{"formula": "beta-Ga2O3", "case": "Be_Ga–Fe_Ga center, charge -1, spin 5/2, on the Ga site with 4 O at a mean 1.84 Å and the Ga site with 6 O at a mean 2.00 Å, about C1 symmetry, nucleus: Be with 4 O at 1.65 to 1.81 Å, part of the defect, 3.17 Å from the atom with the most spin", "xc": "r2SCAN on HSE06 geometries", "⁹Be isotropic hyperfine interaction constant a [MHz]": -0.27, "axial component b of the beryllium-9 hyperfine tensor (A∥ = A_iso + 2b) [MHz]": -0.37, "⁹Be quadrupole coupling constant [MHz]": 0.34, "Voronoi atomic spin population ρ [electrons]": 0.007}